Calculated properties

According to HSE06 on r²SCAN geometries, SiGe (space group F-43m) doped with 8.7×10²⁰ cm⁻³ Sb occupying 3.7% of the Ge sublattice (ordered alloy, periodic array of neutral dopants, at the undoped r2SCAN lattice, no spin-orbit coupling) (remark: this method missed its lab check) has a m*_opt (undoped host, rigid bands, same electron concentration) of 0.368 m_0 and a bare plasma frequency ω_p of the pristine host under rigid-band n-type doping to the same carrier density of 1.80 eV.

At the r2SCAN level, Si3Ge (P-4m2) with Ga on 2.08% of the Si sites (7.5×10²⁰ cm⁻³) (ordered alloy, periodic array of neutral dopants, site beside 2 Si and 2 Ge, at the undoped r2SCAN lattice, site symmetry mm2, no spin-orbit coupling) (remark: the same calculation in HSE06 missed its lab check; another form is close in energy, and other methods may prefer it) shows a m_opt (pristine host, rigid-band model, equal hole density) of 0.344 m_0 and an unscreened plasma energy of the undoped host in the rigid-band approximation at the same hole concentration of 1.74 eV.

According to r2SCAN, Si:Ga (Fd-3m, [Ga] = 7.7×10²⁰ cm⁻³, 1.56% of Si sites) (periodic array of neutral dopants, at the undoped r2SCAN lattice, no spin-orbit coupling) (remark: the same calculation in HSE06 missed its lab check) has a m_opt (pristine host, rigid-band model, equal hole density) of 0.365 m_0 and an unscreened plasma energy of the undoped host in the rigid-band approximation at the same hole concentration of 1.71 eV.

At the HSE06 on r²SCAN+rVV10 geometries level, 2H-MoSe2 (P63/mmc) with Nb on 4.17% of the Mo sites (6.7×10²⁰ cm⁻³) (bulk layered crystal, periodic array of neutral dopants, at the undoped r2SCAN+rVV10 lattice, no spin-orbit coupling) (remark: this method missed its lab check; the sampled k-points may miss some valleys) shows an optical mass of the pristine host at the same hole density with compensating jellium of 0.884 m_0 and an unscreened free-carrier plasma energy of the dopant-free host under p-type jellium doping to the same carrier concentration of 1.02 eV.

According to TASK on r²SCAN+rVV10 geometries, 2H-WSe2 (P63/mmc) with As on 1.56% of the Se sites (5.0×10²⁰ cm⁻³) (bulk layered crystal, periodic array of neutral dopants, at the undoped r2SCAN+rVV10 lattice, no spin-orbit coupling) (remark: the same calculation in HSE06 missed its lab check; the sampled k-points may miss some valleys) has an optical mass of the pristine host at the same hole density with compensating jellium of 0.837 m_0 and an unscreened free-carrier plasma energy of the dopant-free host under p-type jellium doping to the same carrier concentration of 0.911 eV.

According to r2SCAN, 3C-SiC:B (F-43m, [B] = 1.5×10²¹ cm⁻³, 3.12% of C sites) (periodic array of neutral dopants, at the undoped r2SCAN lattice, no spin-orbit coupling) (remark: the same calculation in HSE06 missed its lab check) has a m_opt (pristine host, rigid-band model, equal hole density) of 0.711 m_0 and an unscreened plasma energy of the undoped host in the rigid-band approximation at the same hole concentration of 1.71 eV.

At the TASK on r²SCAN geometries level, 3C-SiC:Sb (F-43m, [Sb] = 1.5×10²¹ cm⁻³, 3.12% of Si sites) (periodic array of neutral dopants, at the undoped r2SCAN lattice, no spin-orbit coupling) (remark: the same calculation in HSE06 missed its lab check) shows a m*_opt (undoped host, rigid bands, same electron concentration) of 0.348 m_0 and a bare plasma frequency ω_p of the pristine host under rigid-band n-type doping to the same carrier density of 2.45 eV.

At the r²SCAN on r²SCAN+rVV10 geometries level, Re-doped 2H-MoS₂ (P63/mmc, 12.5% of Mo sites substituted, 2.3×10²¹ cm⁻³) (bulk layered crystal, periodic array of neutral dopants, at the undoped r2SCAN+rVV10 lattice, no spin-orbit coupling) (remark: the same calculation in HSE06 missed its lab check; the sampled k-points may miss some valleys) shows an electron effective mass from the plasma frequency (undoped host in jellium, same n) of 0.798 m_0 and an unscreened ħω_p (undoped host, same electron count, jellium background) of 2.00 eV.

At the LAK on r²SCAN+rVV10 geometries level, Nb-doped 2H-MoTe₂ (P63/mmc, 12.5% of Mo sites substituted, 1.6×10²¹ cm⁻³) (bulk layered crystal, periodic array of neutral dopants, at the undoped r2SCAN+rVV10 lattice, no spin-orbit coupling) (remark: the same calculation in HSE06 missed its lab check) shows a m_opt (pristine host, rigid-band model, equal hole density) of 1.38 m_0 and an unscreened plasma energy of the undoped host in the rigid-band approximation at the same hole concentration of 1.27 eV.

At the TASK on r²SCAN geometries level, SiGe (space group F-43m) doped with 2.2×10²⁰ cm⁻³ Sb occupying 0.926% of the Si sublattice (ordered alloy, periodic array of neutral dopants, at the undoped r2SCAN lattice, no spin-orbit coupling) (remark: the same calculation in HSE06 missed its lab check) shows a m*_opt (undoped host, rigid bands, same electron concentration) of 0.306 m_0 and a bare plasma frequency ω_p of the pristine host under rigid-band n-type doping to the same carrier density of 0.988 eV.

At the r2SCAN level, Si₃Ge (P-4m2) with a substitutional Al concentration of 7.5×10²⁰/cm³ (2.08% of Si lattice sites) (ordered alloy, periodic array of neutral dopants, site beside 2 Si and 2 Ge, at the undoped r2SCAN lattice, site symmetry mm2, no spin-orbit coupling) (remark: the same calculation in HSE06 missed its lab check; another form is close in energy, and other methods may prefer it) shows a m_opt (pristine host, rigid-band model, equal hole density) of 0.344 m_0 and an unscreened plasma energy of the undoped host in the rigid-band approximation at the same hole concentration of 1.74 eV.

At the LAK on r²SCAN geometries level, SiGe (space group F-43m) doped with 3.7×10²⁰ cm⁻³ Bi occupying 1.56% of the Ge sublattice (ordered alloy, periodic array of neutral dopants, at the undoped r2SCAN lattice, no spin-orbit coupling) (remark: the same calculation in HSE06 missed its lab check) shows a m*_opt (undoped host, rigid bands, same electron concentration) of 0.338 m_0 and a bare plasma frequency ω_p of the pristine host under rigid-band n-type doping to the same carrier density of 1.22 eV.